First-principles data

* Mo3ScCo8 (space group P1), close pair: r²SCAN (remark: doubtful) shortest distance between the two Sc atoms 2.792 Å